r2SCAN+rVV10 run on a 3-atom Nb cluster on bare GaN(10-10), lowest flat-lying form (remark: the flat form isn't level) finished: shortest Nb-Nb distance within the cluster = 2.35 Å, shortest distance to a surface N atom = 2.01 Å, net Bader charge on the cluster = 2.06 e, net Hirshfeld spin moment on the cluster = 1.2 μB, adhesion energy against the free cluster frozen in this shape (positive if bound) = 10.47 eV
LAK on r2SCAN geometries run on amorphous multicomponent oxide with In, Ga and Zn cations in a mole ratio of 1:2:1, In atom (bonded to 5 O; 3.03 Å from the defect) at an O vacancy holding two H (charge +2; as one H on metal and a hydroxyl; the missing O was bonded to 2 In, 1 Ga and 1 Zn; nearest metals Zn at 2.0 Å, In at 2.2 Å, In at 2.3 Å, Ga at 2.5 Å and In at 3.4 Å) (remark: such values missed their lab check, which had only other elements; a learned potential made the glass) finished: quadrupole coupling C_Q of ¹¹⁵In = -237 MHz
HSE06 on r2SCAN geometries run on amorphous In-Zn oxide (In:Zn = 1:2), H atom (neighbours In at 1.90 Å (which has 5 O), In at 1.94 Å (5 O); nearest O at 2.50 and 2.58 Å) at an O vacancy holding one H (charge +1; as H on metal; the missing O was bonded to 2 In and 2 Zn; nearest metals Zn at 1.9 Å, In at 2.0 Å, Zn at 2.3 Å, In at 2.4 Å and Zn at 3.3 Å) (remark: such values missed their lab check, which had only other elements; a learned potential made the glass) finished: quadrupole coupling C_Q of ²H = 0.066 MHz, field-gradient asymmetry η = 0.09
rev-vdW-DF2 run on the reaction Ir(EtCp)(cod)(g) + 30 HCOOH(g) → Ir(s) + 45 CO(g) + 51/2 H2(g) + 15 H2O(g), cod: 1,5-cyclooctadiene (remark: this method missed its lab check, putting depositions too far uphill) finished: electronic reaction energy = 49.40 eV, reaction free energy with each gas at 1 bar (200 °C) = 4.51 eV, reaction free energy with each gas at 1 bar (300 °C) = -3.23 eV, reaction free energy with each gas at 1 bar (400 °C) = -10.99 eV
rev-vdW-DF2//r2SCAN+rVV10 run on clean Ag(111) surface after uptake of 13.9 S atoms/nm², in-plane supercell area: 0.86 nm2 (remark: a rebuilt layer, which a real surface needn't reach; r2SCAN+rVV10 missed its lab check on level shifts) finished: work function = 5.40 eV, change in work function from the unmodified surface = 0.67 eV
r²SCAN run on monoclinic HfO2 (P21/c), Mg on Hf's site next to Zr on Hf's site, charge -2, atom: Mg with 7 O at 2.02 to 2.50 Å, part of the defect finished: Bader charge of Mg (ground state) = 1.71 e
DD-r2SCAN run on bixbyite In2O3, W_In–N_O center, lowest formation energy configuration for each q (remark: not checked against measurements) finished: relaxation volume (charge +2, Fermi level at the valence band top) = -1.5 Å³, relaxation volume (charge +2, Fermi level at the conduction band bottom) = 9.9 Å³, slope of the formation energy with tensile biaxial strain in the (001) plane (charge +2, Fermi level at the valence band top, minimum over orientations) = 2 meV/%, slope of the formation energy with tensile biaxial strain in the (001) plane (charge +2, Fermi level at the valence band top, maximum over orientations) = 26 meV/%, slope of the formation energy with tensile strain under uniaxial stress along [110] (charge +2, Fermi level at the valence band top, minimum over orientations) = -17 meV/%, slope of the formation energy with tensile strain under uniaxial stress along [110] (charge +2, Fermi level at the valence band top, maximum over orientations) = 18 meV/%
BEEF-vdW on rev-vdW-DF2 geometries run on bare tetragonal SrTiO3(001), TiO2-ended, ordered monolayer of the sulfonic acid C12H26O3S (R-SO3H → RSO3* + H*, R = dodecyl, H* on a surface anion), 3.3 molecules/nm², 1 per cell (remark: this kind of calculation missed its lab check; such changes were mostly too negative) finished: change in work function on coating (the step in the vacuum level, with no band bending) = -1.03 eV